{"compound": "Nb₂O₂F₃", "space_group": "No. 15", "method": "HSE06 hybrid DFT", "theoretical band gap [eV]": 0.00}
{"compound": "YScIn₂N₄", "space_group": "No. 10", "system": "neutral indium vacancy (site 1 of 2), simulation box of 32 atoms", "method": "r2SCAN meta-GGA", "net spin magnetic moment per cell [Bohr magnetons]": 3, "largest atomic spin magnetic moment [Bohr magnetons]": 0.389}
{"compound": "InAl₂NAs₂", "space_group": "No. 119", "system": "neutral nitrogen vacancy, relative to the pure elements, supercell of 30 atoms", "method": "HSE06 hybrid DFT", "remark": "doubtful: it includes the strain energy of another functional's geometry", "ΔEf [eV]": 2.40}
{"compound": "ScHfZnIn", "space_group": "No. 99", "method": "vdW-DF3-opt1", "average DOS within approximately ±0.2 eV of the Fermi level [states/eV per atom]": 0.764, "Fermi-surface average of vF [10⁵ m/s]": 2.436}
{"compound": "In6GaSb7", "space_group": "P1", "system": "neutral Sb-on-In antisite (site 5 of 6), 28-atom cell", "method": "GGA-PBEsol", "mean radial shift ⟨Δr⟩ of the defect's first neighbours (negative if inward) [Å]": 0.115, "max. displacement of host atoms [Å]": 0.148}
{"compound": "antipolar orthorhombic zirconia (010)", "system": "film 15.1 angstroms in thickness", "method": "HISS", "remark": "doubtful: it includes the strain energy of another functional's geometry", "E_surf [J/m^2]": 1.96, "expt.": "ZrO2 (amorphous): mean surface energy 0.7 J/m² (surface enthalpy, derived from experimental data)"}
{"compound": "Sc₂Sb₂STe₅", "system": "2D slab", "method": "optB88-vdW", "theoretical band gap [eV]": 0.91}
{"compound": "Mg₂Pd₃Sn₂", "space_group": "No. 160", "system": "lithium-for-palladium substitution (site 2 of 3), 1/12 substitution", "method": "SG4", "average DOS within approximately ±0.4 eV of the Fermi level [states/eV per atom]": 0.381}
{"compound": "CaMgPd₂Ga₂", "space_group": "No. 164", "method": "r2SCAN meta-GGA", "remark": "doubtful", "average DOS within approximately ±0.4 eV of the Fermi level [states/eV per atom]": 0.416}
{"compound": "InGa₂AlAs₄", "space_group": "No. 82", "method": "GGA-PBEsol", "formation enthalpy [eV per atom]": -0.31}
{"compound": "ordered Zr₀.₅Ti₀.₅Zn₂", "space_group": "No. 216", "system": "lithium-for-zinc substitution, 1/16 substitution", "method": "r2SCAN meta-GGA", "remark": "doubtful", "net spin magnetic moment per cell [Bohr magnetons]": 10.35}
{"compound": "MoCuAl₄", "space_group": "No. 123", "system": "manganese-for-copper substitution, 1/4 substitution", "method": "r2SCAN meta-GGA", "unit-cell parameter a [Å]": 3.990, "lattice constant c [Å]": 6.514, "mean dopant–neighbour distance over the 8 closest atoms [Å]": 2.549, "per-atom volume change ΔV/V0 [%]": 1.578}
{"compound": "Mg₂Sc₆O (111)", "space_group": "No. 225", "system": "film 10.4 angstroms in thickness", "method": "GGA-PBEsol", "E_vac − EF [eV]": 3.89}
{"compound": "CaZnSi", "space_group": "No. 194", "system": "neutral silicon vacancy, relative to the pure elements, supercell of 54 atoms", "method": "MACE-MPA-0 (machine-learned potential)", "ΔEf [eV]": 1.66}
{"compound": "Rb2TiBr4I2", "space_group": "C2/m", "method": "HSE06 hybrid DFT", "unit-cell parameter a [Å]": 13.59, "unit cell dimension b [Å]": 7.714, "lattice constant c [Å]": 7.755, "ρ [g/cc]": 3.919, "average nearest-neighbor distance [Å]": 2.837, "β angle of the conventional unit cell [°]": 124.3}
{"compound": "In₃GaAs₃Sb", "space_group": "No. 160", "system": "germanium-for-gallium substitution, 1/4 substitution", "method": "mBEEF", "remark": "doubtful: it includes the strain energy of another functional's geometry", "substitutional energy [eV]": 1.01}
{"compound": "MgAl₂", "space_group": "No. 70", "method": "GGA-PBEsol", "average DOS within approximately ±0.4 eV of the Fermi level [states/eV per atom]": 0.425}
{"compound": "RhCo₃Sb₁₂", "space_group": "No. 148", "system": "neutral cobalt-on-antimony antisite defect (next to 2 Co), simulation box of 32 atoms", "method": "GGA-PBEsol", "net spin magnetic moment per cell [Bohr magnetons]": 2, "largest atomic spin magnetic moment [Bohr magnetons]": 1.653}
{"compound": "RuAl₆Si₂ (101̄0)", "space_group": "No. 189", "system": "film 17.5 angstroms in thickness", "method": "GGA-PBEsol", "average DOS within approximately ±0.2 eV of the Fermi level [states/eV per atom]": 0.262}
{"compound": "HfZr₄Zn₃", "space_group": "No. 123", "system": "niobium-for-zirconium substitution (next to 4 Hf, 4 Zn and 4 Zr), 1/16 substitution", "method": "HSE06 hybrid DFT", "average DOS within approximately ±0.4 eV of the Fermi level [states/eV per atom]": 0.594}
{"compound": "Mg4AuZn3", "space_group": "R-3m", "system": "(10-10) surface, 6.6 Å film", "method": "GGA-PBEsol", "average DOS within approximately ±0.2 eV of the Fermi level [states/eV per atom]": 0.398}
{"compound": "Ga6AlAsSb6", "space_group": "Imm2", "system": "neutral Al-on-Sb antisite (site 2 of 3), 28-atom cell, from the pure elements", "method": "MS-PBEl", "remark": "doubtful: it includes the strain energy of another functional's geometry", "ΔEf [eV]": 1.46}
{"compound": "TiMoNi4Si9", "space_group": "Cm", "method": "r2SCAN+rVV10", "average DOS within approximately ±0.4 eV of the Fermi level [states/eV per atom]": 0.363}
{"compound": "Ti₃Mo₂ (0001)", "space_group": "No. 166", "system": "film 13.7 angstroms in thickness", "method": "r2SCAN meta-GGA", "average nearest-neighbor distance [Å]": 2.614, "distance between the top and bottom atomic planes of the slab [Å]": 12.45, "smallest interatomic separation [Å]": 2.534}
{"compound": "CdSnZnO₃ (010)", "space_group": "No. 11", "system": "film 6.6 angstroms in thickness", "method": "HISS", "remark": "doubtful: it includes the strain energy of another functional's geometry", "E_surf [J/m^2]": 0.60}
{"compound": "Mg4La2PtPd", "space_group": "Amm2", "system": "Lu substituting for La (next to 10 Mg and 3 Pd), 1 in 6", "method": "r2SCAN+SOC", "average DOS within approximately ±0.4 eV of the Fermi level [states/eV per atom]": 0.530}
{"compound": "YTeBr", "space_group": "No. 59", "method": "MACE-MPA-0+D3(BJ) (machine-learned potential)", "lowest zone-center optical phonon frequency (negative if imaginary) [cm-1]": 47.11}
{"compound": "Tl₈S₂TeSe", "space_group": "No. 2", "method": "r2SCAN meta-GGA", "Voigt–Reuss–Hill shear modulus [GPa]": 7.64, "aggregate Young's modulus Y (VRH) [GPa]": 19.80, "highest Gamma-point phonon wavenumber of the calculated cell [cm-1]": 176.0, "ΔH_mix relative to Tl₄SSe (C2/m) and Tl₄STe (C2/m) [meV per atom]": 2.441, "νH": 0.296, "longitudinal wave speed cL in a polycrystal [km/s]": 1.827}
{"compound": "BaAgCuSeS", "space_group": "C2/m", "method": "HSE06 hybrid DFT", "ρ [g/cc]": 5.925, "average nearest-neighbor distance [Å]": 2.528, "unit-cell parameter a [Å]": 13.96, "unit cell dimension b [Å]": 6.042, "lattice constant c [Å]": 5.580, "β angle of the conventional unit cell [°]": 90.39}
{"compound": "CaLa₄Au₅ (110)", "space_group": "No. 123", "system": "film 10.4 angstroms in thickness", "method": "r2SCAN+SOC", "average DOS within approximately ±0.2 eV of the Fermi level [states/eV per atom]": 0.785}
{"compound": "rutile hafnium oxide (001)", "space_group": "No. 136", "system": "film 4.8 angstroms in thickness", "method": "r2SCAN meta-GGA", "conduction band minimum below the vacuum level [eV]": 1.86, "expt.": "HfO2 (phase not stated): electron affinity 2.5 eV"}
{"compound": "MnFe₂Ni₃ (110)", "space_group": "No. 12", "system": "film 9.3 angstroms in thickness", "method": "r2SCAN meta-GGA", "E_surf [J/m^2]": 2.17}